formula	symmetry	system	method	remark	result
amorphous Si₃N₄ with NH₂ and NH surface densities of 4.3 and 4.3 nm⁻², respectively	-	N atom (in a molecule with no bond to the surface; bonded to 2 H and C; accepting an H bond from N, donating 2 H bonds to N) of intact adsorbed aniline, coverage 0.86 per nm²	r2SCAN on r2SCAN+rVV10 geometries	one small patch, and a learned potential made the glass; the surface is metastable, as it has a lower form	Bader charge on N in the ground state -1.34 e; Bader charge on N in the core-hole state, including the charge of the hole -1.32 e; adsorbate's uptake of Bader electrons in response to core ionisation (overstates the charge transfer) 0.14
bare, unpassivated (100) TiN	-	N atom (in C2H6N; bonded to 2 C, and to 2 Ti of the surface) of the adsorbed product of the step Hf(NMe2)3* → Hf(NMe2)2* + NMe2* (earlier: Hf(NMe2)4 dissociates at its bond to NMe2), coverage 0.86 per nm²	r2SCAN on r2SCAN+rVV10 geometries	the program warned about the relaxation's electronic state; the product may have lower forms	Bader charge on N in the ground state -1.24 e; Bader charge on N in the core-hole state, including the charge of the hole -1.20 e; adsorbate's uptake of Bader electrons in response to core ionisation (overstates the charge transfer) 0.63
(101)-oriented α-cristobalite SiO₂ with 4.9 × 10¹⁴ surface NH₂ groups/cm²	-	surface N atom (bonded to H, and to C of the adsorbate; 2.0 Å above the adsorbate-free surface's top heavy atom) beside reacted CO (turned into CH2NO (with NH2 from the slab, on Si)), coverage 0.61 per nm²	r2SCAN on r2SCAN+rVV10 geometries	one of several forms of this termination; the surface is metastable, as it has a lower form; other products may be lower; less sure, as electrons probably drifted into a level that the hole pulls down	Bader charge on N in the core-hole state, including the charge of the hole -1.15 e
wurtzite AlN	P63mc	Ga on Al's site next to Sc on Al's site, charge 0, atom: N with 2 Al at 1.87 Å, 1 Ga at 1.93 Å and 1 Sc at 2.07 Å, 1.9 Å from the defect	r2SCAN meta-GGA	-	ground-state Bader charge of N -2.07 e; change in N Bader charge relative to the perfect crystal 0.34 e
Al₂O₃ (amorphous, 7.2 surface OH per nm²)	-	N atom (bonded to 2 C and Si) of intact adsorbed SiH2(NEt2)2, coverage 0.45 per nm²	r2SCAN on r2SCAN+rVV10 geometries	one small patch, and a learned potential made the glass; the surface is metastable, as it has a lower form	Bader charge on N in the ground state -1.57 e; Bader charge on N in the core-hole state, including the charge of the hole -1.34 e; adsorbate's uptake of Bader electrons in response to core ionisation (overstates the charge transfer) 0.09
bare GaN(10-10)	-	surface N atom (bonded to 3 Ga, and to Cl of the adsorbate; level with the adsorbate-free surface's top heavy atom) beside reacted Cl2 (split into Cl (on N) and Cl (on Ga)), coverage 1.01 per nm²	r2SCAN on r2SCAN+rVV10 geometries	other products may be lower; less sure, as electrons probably drifted into a level that the hole pulls down	Bader charge on N in the core-hole state, including the charge of the hole -1.00 e
hydroxylated bixbyite In2O3(111), with 3.4 bridging OH per nm²	-	N atom (in C6H18N3Ti; bonded to 2 C and Ti) of the adsorbed product of the step O-H* + Ti(NMe2)4 → O-Ti(NMe2)3* + HNMe2, coverage 0.56 per nm²	r2SCAN on r2SCAN+rVV10 geometries	the product may have lower forms	Bader charge on N in the ground state -1.24 e; Bader charge on N in the core-hole state, including the charge of the hole -1.19 e; adsorbate's uptake of Bader electrons in response to core ionisation (overstates the charge transfer) 0.23